First-principles data

Within r²SCAN, amorphous SiOCN with 11% H and one added Zn atom (net charge 0, mean of the cells) (remark: the glass is a bond-switching model; an electronic state is unsure) is found to have a Bader charge of Zn at the migration saddle point of 0.64 e, a saddle-point net spin moment for migration of 0.0 Bohr magnetons, a minimum Zn–neighbour separation at the saddle point of the migration path of 1.75 angstrom and a transition-state strain energy of the glass matrix for migration of 4.07 eV.
The H–Zn complex (Hᵢ–Zn_Ga) in zinc-blende gallium monophosphide [F-43m] (charge 0, atom: Zn with 1 H at 1.89 Å and 3 P at 2.29 Å, part of the defect) was studied in r²SCAN, where its ground-state q_Bader(Zn) equals 0.62 e.
A surface Zn atom (bonded to 2 F and 2 O, and to F of the adsorbate; 1.3 Å below the adsorbate-free surface's top heavy atom) beside reacted XeF2 (split into FXe (on O) and F (on Zn)) on fluorinated wurtzite ZnO(10-10) with 11.9 F per nm² (coverage 0.75 × 10¹⁴ cm⁻²) was studied in r2SCAN on r2SCAN+rVV10 geometries (remark: the surface is metastable, as it has a lower form; other products may be lower), where its Bader atomic charge q(Zn) in the electronic ground state equals 1.42 e and its net Bader charge of the core-ionized zinc atom, core-hole charge included equals 2.01 e.
Within r²SCAN, Znᵢ diffusion in hexagonal molybdenum monocarbide [P-6m2] is found to have a Q_B(Zn, TS) from Bader charge analysis of 0.13 e, a magnetic moment of Zn at the transition state of 0 Bohr magnetons, a saddle-point relaxation volume of 15.2 Å^3, a closest Zn-C contact in the saddle-point configuration of 2.04 angstrom and a closest Zn-Mo contact in the saddle-point configuration of 2.25 angstrom.
Within r²SCAN, Zn substituting for B in hexagonal hafnium diboride [P6/mmm] is found to have a net Bader charge of zinc of -0.66 e, a magnetic moment on the Zn atom of 0 Bohr magnetons, a trace of the relaxation volume tensor of 10.1 Å^3 and a shortest Zn-B interatomic distance of 1.97 angstrom.
Within r2SCAN on r2SCAN+rVV10 geometries, a surface Zn atom (bonded to 3 S, and to O of the adsorbate; 2.2 Å below the adsorbate-free surface's top heavy atom) beside reacted O3 (split into HO2 (with H from the slab, on S) and HOS (with SH from the slab, on Zn)) on zinc-blende ZnS(110), with one H2S for each top Zn, a third of them split into SH and H (coverage 0.82 per nm²) (remark: the surface is metastable, as it has a lower form; other products may be lower) is found to have a Bader atomic charge q(Zn) in the electronic ground state of 1.02 e and a net Bader charge of the core-ionized zinc atom, core-hole charge included of 1.52 e.
Znᵢ diffusion in hexagonal vanadium(III) nitride [P-6m2] was studied in r²SCAN, where its QTAIM charge of Zn in the ground-state configuration equals 0.30 e, its magnetic moment of the zinc atom in the minimum-energy configuration equals 0 Bohr magnetons, its defect-induced volume change upon relaxation, lowest-energy state equals 16.6 Å^3, its d_min(Zn-N) in the lowest-energy configuration equals 1.79 angstrom and its d_min(Zn-V) in the lowest-energy configuration equals 2.22 angstrom.
Within r²SCAN, Zn on C's site in WC [P-6m2] is found to have a net Bader charge of zinc of -0.35 e, a magnetic moment on the Zn atom of 0 Bohr magnetons, a trace of the relaxation volume tensor of 10.3 Å^3, a shortest Zn-W interatomic distance of 2.33 angstrom and a shortest Zn-C interatomic distance of 2.84 angstrom.
Within r²SCAN, vacancy-mediated Zn diffusion in trigonal divanadium nitride [P-31m] (V-site substitutional–vacancy pair, vacancy also on the V site) (remark: a structure wasn't relaxed in its final electronic state) is found to have a QTAIM charge of Zn in the ground-state configuration of 0.45 e, a magnetic moment of the zinc atom in the minimum-energy configuration of 0 Bohr magnetons, a defect-induced volume change upon relaxation, lowest-energy state of -1.3 Å^3, a d_min(Zn-N) in the lowest-energy configuration of 2.07 angstrom and a d_min(Zn-V) in the lowest-energy configuration of 2.68 angstrom.